Computed values

Within PBEsol + Landauer transport, O at the asymmetric 52.2° grain boundary (3 -4 0)/(2 -11 10) (Σ75) in bcc Mo (lowest arrangement found, 2.69 solute atoms per nm²) (remark: the same calculation in r2SCAN missed its lab check on pure metals' clean boundaries; the solute changed the boundary's structure) is found to have a specific resistance added to the clean boundary's of 0.090 fΩ m², a specific resistance of 0.996 fΩ m², a mean electron reflection probability (incident from the (3 -4 0) grain) of 55.1 %, a mean electron reflection probability (incident from the (2 -11 10) grain) of 54.4 % and a Landauer conductance per area of 0.5498 ×10¹⁵ S/m². Within PBEsol + Landauer transport, Ti at the Σ3 (112)[1-10] symmetric tilt grain boundary in fcc Cu (substituting for Cu, 3.19 solute atoms per nm²) (remark: the same calculation in r2SCAN missed its lab check on pure metals' clean boundaries; may not be converged) is found to have a specific resistance added to the clean boundary's of 0.374 fΩ m², a specific resistance of 0.478 fΩ m², a mean electron reflection probability of 35.1 % and a Landauer conductance per area of 0.7332 ×10¹⁵ S/m². interstitial B at the (101)[010] symmetric tilt grain boundary in θ-CuAl2 (4.34 solute atoms per nm²) was studied in r²SCAN + Landauer transport (remark: this method missed its lab check on pure metals' clean boundaries; a lower structure of the clean boundary exists; the solute changed the boundary's structure; may not be converged), where its specific resistance added to the clean boundary's equals 0.262 fΩ m², its specific resistance equals 0.931 fΩ m², its mean electron reflection probability equals 47.6 % and its Landauer conductance per area equals 0.5118 ×10¹⁵ S/m². Within LAK + Landauer transport, an O atom in an interstitial site of the asymmetric 86° (8 $\bar{9}$ 1 5)/(4 $\bar{3}$ $\bar{1}$ $\bar{1}$5) GB in hcp Ru (site at rank 42 of 143 in descending stability according to a machine-learned interatomic potential, solute atoms per area 0.97 nm⁻²) (remark: the same calculation in r2SCAN missed its lab check on pure metals' clean boundaries) is found to have a specific resistance added to the clean boundary's of 0.030 fΩ m², a specific resistance of 0.852 fΩ m², a mean electron reflection probability (incident from the (8 -9 1 5) grain) of 55.4 %, a mean electron reflection probability (incident from the (4 -3 -1 -15) grain) of 61.3 % and a Landauer conductance per area of 0.6849 ×10¹⁵ S/m². C substituting for Si at the Σ3 (112)[1-10] symmetric tilt grain boundary in fluorite CoSi2 (2.89 solute atoms per nm²) was studied in PBEsol + Landauer transport (remark: the same calculation in r2SCAN missed its lab check on pure metals' clean boundaries; the solute changed the boundary's structure; may not be converged), where its specific resistance added to the clean boundary's equals 0.96 fΩ m², its specific resistance equals 2.56 fΩ m², its mean electron reflection probability equals 67.7 % and its Landauer conductance per area equals 0.2643 ×10¹⁵ S/m². the Σ5 (310) symmetric tilt grain boundary about the [001] axis in L12 Al$_3$Sc, with Cu substituting for Sc (0.95 solute atoms/nm²) was studied in LAK + Landauer transport (remark: the same calculation in r2SCAN missed its lab check on pure metals' clean boundaries; may not be converged), where its specific resistance added to the clean boundary's equals 0.31 fΩ m², its specific resistance equals 2.12 fΩ m², its mean electron reflection probability equals 55.0 % and its Landauer conductance per area equals 0.2598 ×10¹⁵ S/m². Within LAK + Landauer transport, B substituting for Si at the (011) twin boundary in C54 TiSi2 (0.88 solute atoms per nm², with a the shortest axis and c the longest) (remark: the same calculation in r2SCAN missed its lab check on pure metals' clean boundaries; may not be converged) is found to have a specific resistance added to the clean boundary's of -0.014 fΩ m², a specific resistance of 0.800 fΩ m², a mean electron reflection probability of 33.0 % and a Landauer conductance per area of 0.4123 ×10¹⁵ S/m². Cu solutes at the symmetric Σ11 (113)[1$\bar{1}$0] tilt boundary in fcc Rh (substitutional solute on the Rh site, 8.35 atoms nm⁻²) was studied in LAK + Landauer transport (remark: the same calculation in r2SCAN missed its lab check on pure metals' clean boundaries; may not be converged), where its specific resistance added to the clean boundary's equals 0.196 fΩ m², its specific resistance equals 0.382 fΩ m², its mean electron reflection probability equals 47.7 % and its Landauer conductance per area equals 1.247 ×10¹⁵ S/m². bcc W bicrystal containing interstitial O at an asymmetric Σ75 boundary, (3 $\bar{4}$ 0)∥(2 $\bar{1}$1 10), misoriented by 52.2° (site at rank 1 of 117 in descending stability according to a machine-learned interatomic potential, solute atoms per area 0.66 nm⁻²) was studied in r²SCAN + Landauer transport (remark: this method missed its lab check on pure metals' clean boundaries), where its specific resistance added to the clean boundary's equals -0.006 fΩ m², its specific resistance equals 1.62 fΩ m², its mean electron reflection probability (incident from the (3 -4 0) grain) equals 56.7 %, its mean electron reflection probability (incident from the (2 -11 10) grain) equals 57.1 % and its Landauer conductance per area equals 0.3514 ×10¹⁵ S/m². the fcc Ir Σ9 (221)[1$\bar{1}$0] symmetrical tilt grain boundary containing C (interstitial, 2.25 solute atoms/nm²) was studied in LAK + Landauer transport (remark: the same calculation in r2SCAN missed its lab check on pure metals' clean boundaries; may not be converged), where its specific resistance added to the clean boundary's equals 0.074 fΩ m², its specific resistance equals 0.748 fΩ m², its mean electron reflection probability equals 59.0 % and its Landauer conductance per area equals 0.7893 ×10¹⁵ S/m². Within PBEsol + Landauer transport, Ni substituting for Ru at the Σ3 (111)[1-10] symmetric tilt grain boundary in CsCl-type RuAl (1.62 solute atoms per nm²) (remark: the same calculation in r2SCAN missed its lab check on pure metals' clean boundaries; the solute hardly binds there; the solute's site lies off the boundary plane; may not be converged) is found to have a specific resistance added to the clean boundary's of -0.19 fΩ m², a specific resistance of 1.31 fΩ m², a mean electron reflection probability of 64.5 % and a Landauer conductance per area of 0.4937 ×10¹⁵ S/m². substitutional Mn on the Ni site at the Σ5(310)[001] symmetric tilt grain boundary of CsCl-type NiAl (3.86 solute atoms/nm²) was studied in PBEsol + Landauer transport (remark: the same calculation in r2SCAN missed its lab check on pure metals' clean boundaries; what a magnetic solute adds depends strongly on the functional; may not be converged), where its specific resistance added to the clean boundary's equals 0.262 fΩ m², its specific resistance equals 0.818 fΩ m², its mean electron reflection probability equals 45.2 % and its Landauer conductance per area equals 0.5517 ×10¹⁵ S/m².